amorphous Ga-Zn-O with Ga:Zn = 1:1, O atom (neighbours Ga at 1.82 Å (which has 4 O), Zn at 1.91 Å (4 O), Zn at 2.04 Å (4 O)), defect-free, quenched sample 7, 1 eV broadening, energy scale calibrated to ZnO's measured peak by r²SCAN with half a core hole (remark: not checked against measurements; a learned potential made the glass) => peak cross-section of the O K-edge absorption (1st of 2 peaks) 1.33 Mb, peak cross-section of the O K-edge absorption (2nd of 2 peaks) 0.49 Mb
a-In–Ga–Zn–O with cation ratio In:Ga:Zn = 5:1:6, O atom (of those within 4 Å) whose 1s level changes most at an O vacancy (charge +2) by LAK with a full core hole on r²SCAN geometries (remark: such values missed their lab check; a learned potential made the glass; some sites aren't minima in HSE06; some sites include a lasting rearrangement of the glass) => shift of the centroid of the O K-edge absorption (relative to the same atom without the defect, mean over the 5 sites where it's bonded to 1 In, 1 Ga and 2 Zn) -0.11 eV, shift of the centroid of the O K-edge absorption (relative to the same atom without the defect, mean over the 5 sites where it's bonded to 1 In and 3 Zn) -0.17 eV
bare Ir(111) surface, ordered monolayer of the phosphonic acid C6H7O3P (R-PO(OH)2 → RPO3* + H2, R = phenyl), 3.93 molecules per nm², 2 per cell by BEEF-vdW on rev-vdW-DF2 geometries (remark: not checked against measurements) => work function of the uncoated surface 5.73 eV
zircon-type HfSiO4, phosphorus on the silicon site paired with silicon on the hafnium site, charge 0, spin 1/2, about C1 symmetry by r²SCAN on HSE06 geometries => net spin on all the Hf atoms 0.01 electrons, net spin on all the O atoms 0.35 electrons, net spin on all the P atoms 0.00 electrons, net spin on all the Si atoms 0.64 electrons
atomic Cl adsorbed on Ru/Si-terminated CsCl-type RuSi(110) precovered with 13.4 O per nm², 0.97 nm² cell by rev-vdW-DF2 (remark: the surface itself rearranges; the layer rearranges into a higher form than its reference, and a lower one may exist; an adsorbed state may be short-lived; the layer has a lower arrangement that the search missed; may include a further rebuilding of the surface) => net Bader charge on the adsorbate -0.72 e, work function change on adsorption 0.03 eV, highest harmonic wavenumber of the adsorbate 382 cm-1
reaction TaCp(CO)4* → TaCp(CO)3* + CO* on N-terminated ε-TaN(10-11) by r²SCAN+rVV10//rev-vdW-DF2 (remark: this method puts whole depositions too far uphill) => reaction energy (each species adsorbed separately) -2.57 eV
Hf0.75Zr0.25O2 (Pbcn, SG 60) with gallium at 12.5% of cation sites, charge neutrality being kept by oxygen vacancies at 3.12% of oxygen sites, stress-free, one quasi-random Hf21Zr7Ga4O62 cell by r²SCAN+rVV10 => mean Bader charge of Ga 2.01 e, mean Bader charge of Hf 2.73 e, mean Bader charge of Zr 2.70 e, mean Bader charge of O -1.36 e
one Se atom on a suspended h-BN monolayer with a six-atom vacancy formed by removing one ring by HSE06-D3(BJ) on r²SCAN+rVV10 geometries (remark: barely checked against measurements) => binding energy (at its deepest site, against the free atom, positive if bound) 5.58 eV, energy relative to an adatom on the pristine sheet (at its deepest site) -5.10 eV
amorphous In-Ga-Zn oxide (In:Ga:Zn = 1:3:6), Zn atom (bonded to 4 O; 3.28 Å from the defect) at an O vacancy (charge +2; the missing O was bonded to 2 Ga and 2 Zn; nearest metals Zn at 2.1 Å, Ga at 2.5 Å, Zn at 2.5 Å, Ga at 3.3 Å and Ga at 3.3 Å) by r2SCAN meta-GGA (remark: such values missed their lab check; a learned potential made the glass; includes a lasting rearrangement of the glass) => quadrupole coupling C_Q of ⁶⁷Zn 25.4 MHz, field-gradient asymmetry η 0.81
otherwise clean InAs(111)B-2×2, reaction C2H5* → H* + C2H4(g) (β-hydride elimination; the group's β H atom goes to a surface As atom that is bonded to its site) at two atoms of one trimer (As-C2H5 and bare As), 1.92 nm² cell by rev-vdW-DF2//r²SCAN+rVV10 (remark: not checked against measurements; a higher saddle may lie on the way; other bonds change too; the forward barrier counts from a state in which a bond has already changed; the saddle covers only part of the step; the surface rearranged as it relaxed) => activation barrier (from the start of the path) 1.61 eV, reverse barrier (from the adsorbed products) 0.52 eV
Ta2AlC (P63/mmc), Li migration by the vacancy mechanism, on Al's site, paired with a vacancy of Al by PBEsol on r²SCAN geometries (remark: not checked against measurements; activation energies built on it missed their lab check) => migration barrier (within the (001) plane) 0.82 eV, top of the highest hop in which the guest moves (above the lowest guest-vacancy pair) 0.82 eV
HfO2 (Pca21), C on O's site next to Si on Hf's site, charge +1, at a 4-fold site of O, C1 symmetry, local vibrational mode: the 2nd highest of 4, mainly a stretch of O-Si by r2SCAN meta-GGA (remark: its lab check passed, but had no case like this) => harmonic wavenumber 884 cm-1, harmonic wavenumber (¹³C in place of ¹²C at the defect's C) 883 cm-1, harmonic wavenumber (³⁰Si in place of ²⁸Si at the defect's Si) 876 cm-1, harmonic wavenumber (¹⁸O in place of ¹⁶O at an O 1.66 Å from the defect's Si) 866 cm-1